DFT results

r2SCAN with hybrid band edges gives a film of amorphous Ga₀.₉Hf₀.₁O₁.₅₅ on GaN (remark: a learned potential made the glass; this method failed a lab check: barrier for electrons) an electron barrier of 0.558 eV. r2SCAN+rVV10 predicts that a film of cubic Co(100) on tetragonal NbPd₃(001) has a work of separation of 4.55 J/m², a shortest distance across of 2.46 Å and a contact potential of -0.30 eV. r2SCAN+rVV10 predicts that Pt₃Sn(111) on TaN-terminated TaN(112̄1) (ε-TaN type) (remark: this method failed its lab check) has a work of separation of 2.97 J/m², a work of adhesion (at most twice the metal's surface energy) of 2.97 J/m² and a contact angle of 42 degrees. r2SCAN+rVV10 gives a film of tetragonal Bi₂OS₂(001) on trigonal SnSe₂(0001) a work of separation of 0.29 J/m², a shortest distance across of 3.56 Å and an interface dipole of -0.05 eV.